First-principles data

Compound; Space group; Case; Theory; Remark; Formation energy with Fermi level in mid gap [eV]
tetragonal LiBO2; -; Mg incorporated on the Li sublattice, growth conditions giving the lowest defect formation energy; r²SCAN with HSE06 band edges; further charges may be stable; 1.19
Ba1 O9 Rb1 Sc1 Si3; No. 14; Ba vacancy, growth conditions giving the lowest defect formation energy; r²SCAN with HSE06 band edges; further charges may be stable; 0.08
O5 Te2; No. 4; interstitial H, at the chemical potentials of the host's decomposition phases; r²SCAN with HSE06 band edges; -; 0.31
InAl7N8; Cm; N on Al's site, site 4b at 0.34 0.25 0.18, in equilibrium with the phases into which the crystal would decompose; r²SCAN with HSE06 band edges; further charges may be stable; 6.55